Crystal; Symmetry; System; Theory; Remark; Result
In-Ga-Zn oxide (amorphous, 1:1:2 metal atomic ratio); -; "Zn atom (bonded to 4 O; 3.07 Å from the defect) at interstitial H (charge +1; as a hydroxyl; nearest metals Zn at 2.5 Å, Zn at 2.5 Å, In at 2.7 Å, In at 2.7 Å and In at 2.7 Å)"; LAK on r2SCAN geometries; "such values missed their lab check; a learned potential made the glass; includes a lasting rearrangement of the glass"; ⁶⁷Zn C_Q 45.0 MHz
silicon (110), monolayer hydrogen-terminated (one H per top Si atom), after 7.2 H per nm² are replaced by iodine; -; lateral cell area of 1.25 nm²; rev-vdW-DF2//r2SCAN+rVV10; "a rebuilt layer, which a real surface needn't reach; r2SCAN+rVV10 missed its lab check on level shifts"; ΔV_vac relative to the unmodified surface, referenced to the bulk-like potential in the slab interior 0.47 eV
monoclinic Ga2O3; -; (V_O–Ca_Ga) defect complex, Ga site with 6 O neighbours at a mean 2.00 Å and O site with 3 Ga neighbours at a mean 1.87 Å, magnetic moment 1 μ_B at q = 0 and 0 μ_B at q = -1, metastable configuration at q = 0; HISS; "one charge is never the lowest (negative U); such barriers missed their lab check, and real ones can be far lower"; "classical barrier for electron capture at charge state 0 (configuration-coordinate diagram) 0.11 eV; Marcus-theory energy barrier to electron capture, initial charge 0 0.13 eV"
SiF3–SbH2 cluster model of Sb-doped silicon with its Si–Sb bond cleaved by HF2⁻ in aqueous solution; -; 3 added explicit waters, c(etchant) = 1 mol/L, along the associative path; ωB97M-V/SMD//B3LYP-D4; this method missed its lab check; "complexation free energy at 25 °C (reactant complex minus separated reactants) 24.5 kJ mol⁻¹; Gibbs free energy of the first transition state (Si-F bond formation) relative to the separated reactants at 25 °C 25.4 kJ mol⁻¹; Gibbs free energy of the first intermediate (adduct) relative to the separated reactants at 25 °C -8.8 kJ mol⁻¹; free energy of the second transition state (Si–F bond formation and hydrogen transfer) with respect to the isolated reactants at 25 °C 10.9 kJ mol⁻¹; Gibbs free energy of the second intermediate (adduct) relative to the separated reactants at 25 °C -8.1 kJ mol⁻¹; Gibbs free energy change ΔG from the free reactants to the 3rd intermediate (bond broken, central atom bearing a new group) at 25 °C -14.3 kJ mol⁻¹"
product complex of the gas-phase ligand exchange Ru(acac)3 + BH3 → RuH(acac)2 + BH2OC(CH3)(CHC(CH3)(O)); -; "doublet; acac: acetylacetonate"; PBE0-D3(BJ)//ωB97X-D3(BJ); not checked against measurements; relative enthalpy at 298 K (vs. separated reactants) -134.5 kJ mol⁻¹
amorphous InGaZnO4 (cooled at 270 K/ps); -; "O atom (neighbours Zn at 1.91 Å (which has 4 O), In at 2.11 Å (5 O), In at 2.15 Å (3 O); 3.48 Å from the defect) at an O vacancy with one H 4.0 Å away (charge -1; as H on metal; the missing O was bonded to 2 In and 1 Ga; the metals nearest to the vacant site are Zn at 1.7 Å, In at 2.0 Å, In at 2.5 Å, Zn at 3.0 Å and Ga at 3.5 Å)"; r2SCAN ΔSCF; "not checked against measurements; a learned potential made the glass; it may ionize in a larger cell; metals trap two of the electrons, and in HSE06 such forms are almost never as stable as charge +1; without the cell's charged background, about 0.2 eV higher per unit of positive charge"; oxygen 1s core-level binding energy minus its mean value in the film without defects -1.43 eV
hydroxylated monoclinic ZrO2(-111) surface (4.5 bridging OH/nm²); -; "surface Zr atom (bonded to 8 O; 1.9 Å below the adsorbate-free surface's top heavy atom) beside intact adsorbed Si(OEt)4, adsorbate coverage of 0.75 per nm²"; HSE06 ΔSCF on r2SCAN+rVV10 geometries; "its lab check passed, but had no case like this; its calibration, in a metal, may not carry over; a bond of the surface opens; less sure for a transition metal in a compound"; Zr 3d5/2 binding energy (referenced to the vacuum level of the adsorbate-free surface, calibrated to one measured line) 186.33 eV
MgF2 (110) surface; -; ligand transfer F* + GeCl4 → Cl* + GeFCl3, which hands Cl to a top Mg atom (originally bonded to 5 F), lateral cell area of 1.58 nm²; rev-vdW-DF2//r2SCAN+rVV10; not checked against measurements; energy of adsorption before the reaction step (negative if bound) -0.60 eV
polar orthorhombic HfO2; Pca21; (Y_Hf–Y_Hf) defect complex, charge -1, spin 1/2, about C1 symmetry, nucleus: Hf with 7 O at 2.05 to 2.21 Å, 2.15 Å from the atom with the most spin; DFT-HSE06; "this charge is never the stable one; the electron may be partly the host's own; the isotropic part lacks core polarization"; "Hf-177 isotropic HFCC -20.8 MHz; ¹⁷⁷Hf dipolar HFC A_dip (A∥ = A_iso + 2A_dip) 0.68 MHz"
In-Ga-Zn oxide (amorphous, 1:4:1 metal atomic ratio); -; "O atom (bonded to 1 In, 2 Ga and 1 Zn; to 1 In and 2 Ga without the defect; 2.52 Å from the defect) at an O vacancy holding two H (charge 0; as two H on metals; the missing O was bonded to 3 Ga and 1 Zn; nearest metals Ga at 1.7 Å, Ga at 2.0 Å, Ga at 2.4 Å, Zn at 2.7 Å and Ga at 3.5 Å)"; DFT-r2SCAN; "not checked against measurements; a learned potential made the glass; with the core hole its sign may differ"; "initial-state O 1s binding energy relative to the average for oxygen in the defect-free film -0.51 eV; initial-state contribution to the O 1s binding energy shift, referenced to the same atom with no defect present -0.16 eV"
bare wurtzite ZnO(10-10); -; reaction SiH2Cl2 → SiH2Cl* + Cl* (dissociative adsorption), periodic cell with a 1.34 nm² cross section; r2SCAN+rVV10; "not checked against measurements; the path is probably at a poor site"; reaction energy ΔE (separated reactants → product) -2.50 eV
(CH3)2NNH2* dissociation to CH3N(CH2)NH2* + H* on F/Ru(0001) with 11.8 F atoms/nm²; -; simulation cell of 1.02 nm² in the surface plane; RPBE//rev-vdW-DF2; the barrier may be too high, as the path starts above the reactants' lowest state; "reaction barrier measured from the adsorbed reactant 1.72 eV; ΔE_TS relative to the clean surface (gas-phase reference for both) 0.49 eV"
one bromine atom introduced into the amorphous W2N structure; -; in one cell, at the most stable site, with nearby atoms W 2.55, W 2.68, W 2.73, N 2.89, W 2.93, W 2.95, W 3.21 Å away, without zero-point energy; RPBE on rescaled r2SCAN geometries; "not checked against measurements; a site's energy may be too low, if the glass itself settled; a most stable site has a host atom moved to another place, and a lower one may have been missed; a learned potential made the glass"; solution energy E_sol at the lowest-energy site (per atom, referenced to Br2 gas) 1.34 eV
tantalum nitride Ta2N; P-31m; interstitial Mo diffusion; RPBE on r2SCAN geometries; not checked against measurements; "activation energy for migration within the (001) plane 1.82 eV; 3D migration barrier 1.96 eV"
ZB GaAs; -; (Se_As–Mg_Ga) defect complex, lowest formation energy configuration for each q; DFT-r2SCAN; -; "lowest principal value of the force dipole tensor at defect charge q = 0 (positive when it dilates the crystal) 3.4 eV; median of the three elastic dipole tensor eigenvalues for the defect with charge 0 (positive when the crystal tends to expand) 4.3 eV; P_1 in the 0 charge state (elastic dipole principal values ordered P_1 ≥ P_2 ≥ P_3, positive for dilatation of the crystal) 4.3 eV"
zinc-blende GaP; F-43m; Ir on Ga's site, net spin 3 μB at charge -1 and 2 μB at charge -2; DD-r2SCAN; "the spin is unsure; such values missed their lab check"; "vertical emission energy for radiative electron capture at charge state -1 0.28 eV; vertical optical ionization energy, electron to the conduction band, initial charge state -2 0.69 eV; vertical optical emission energy, defect to valence band, charge -2 before capture 1.67 eV; vertical optical transition energy for hole ionization at q = -1 2.07 eV"
wurtzite GaN; P63mc; Cd on Ga's site next to Mn on Ga's site, charge +1, spin 1, about Cs symmetry, nucleus: Mn with 4 N at 1.74 to 1.83 Å, part of the defect and with the most spin; r2SCAN on HSE06 geometries; "transition-metal guests' couplings missed their lab check; the orbital term is left out, and may be large"; "isotropic hyperfine constant a of ⁵⁵Mn -56.7 MHz; axial hyperfine constant b(⁵⁵Mn) (A∥ = A_iso + 2b) -13.2 MHz"
intermetallic PtAl2; Fm-3m; suspended (110)-oriented film, 2.29 nm in thickness,, 11-atomic-layer-thick film; PBEsol on rescaled r2SCAN geometries; this method missed its lab check on elements' work functions; electron work function 4.58 eV
amorphous SiO2 surface carrying 4.1 × 10¹⁴ OH/cm²; -; "band of the skeletal bend at N bonded to two C and Hf (mixed with the skeletal bend at Hf bonded to two N and two O; one mode per cell) at the reacting site before the step (O)2Hf(NEtMe)2* + H2O → (O)2Hf(NEtMe)(OH)* + HNEtMe (earlier: Hf(NEtMe)4 binds at O-H and loses NEtMe as HNEtMe, then the grafted group loses NEtMe as HNEtMe to another O-H), lateral cell size 1.5 nm²"; DFT-PBEsol; "not checked against measurements; one small patch, and a learned potential made the glass"; infrared intensity I_⊥ (per cell, field perpendicular to the surface plane) 7.6 km/mol
C; Fd-3m; Ir on C's site, charge 0, spin 1/2, about C3v symmetry, nucleus: C with 4 C at 1.49 to 1.56 Å, 2.69 Å from the atom with the most spin, mean of 3 alike; DFT-HSE06; -; "¹³C Fermi contact term a 14.5 MHz; dipolar ¹³C hyperfine coupling constant T (A∥ = a_iso + 2T) 1.70 MHz; N↑ − N↓ in the atom's Voronoi cell 0.021 electrons; PAW-sphere s spin population of the atom 0.002 electrons; atomic p spin population ρ_p (PAW sphere) 0.005 electrons"
ordered Hf0.5Zr0.5O2; Pc; (V_O–Ga_Hf) defect complex, polar orthorhombic phase, Hf and Zr in alternate (001) planes, charge -3, on the O site with 2 Hf at 2.04 to 2.14 Å and 1 Zr at 2.17 Å, atom: Ga with 2 O at 1.99 to 2.05 Å, 1 Hf at 2.81 Å and 1 Zr at 2.90 Å, part of the defect; PBEsol ΔSCF on r2SCAN geometries; such values missed their lab check, which had only other elements; Ga 2p core-level binding energy shift relative to substitutional Ga on the Hf site in charge state -1 -1.43 eV
intermediate 2 of the OH⁻-induced Si-Si bond cleavage of SiH(SiH3)2-SiH3, a cluster model of silicon, in water; -; "1 further explicit water, etchant at 1 mol/L, associative path; at this point: with the bond broken and a new group on the center"; ωB97M-V/SMD//B3LYP-D4; -; "Si-Si Wiberg bond order (bond to the leaving group) 0.03; IAO partial charge of the central Si 0.67 e; IAO-derived partial atomic charge on the Si being displaced -0.24 e; new-bond Si–O Wiberg index 0.76"
In-Ga-Zn oxide (amorphous, 2:3:1 metal atomic ratio); -; "O atom (of a hydroxyl; neighbours In at 2.29 Å (which has 6 O), In at 2.38 Å (5 O), In at 2.41 Å (6 O); H at 0.983 Å; 0.98 Å from the defect) at interstitial H (charge -1; as a hydroxyl; nearest metals Ga at 2.3 Å, In at 2.8 Å, In at 2.8 Å, In at 2.9 Å and Ga at 2.9 Å)"; r2SCAN ΔSCF; "a learned potential made the glass; metals trap two of the electrons, and in HSE06 such forms are almost never as stable as charge +1; includes a lasting rearrangement of the glass; without the cell's charged background, about 0.2 eV higher per unit of positive charge"; oxygen 1s core-level binding energy minus its mean value in the film without defects 0.73 eV
the reaction CH2CH* → CH2* + CH* on Al-terminated D023-ZrAl3(110); -; -; rev-vdW-DF2; this method missed its lab check; reaction barrier measured from the adsorbed reactant 1.17 eV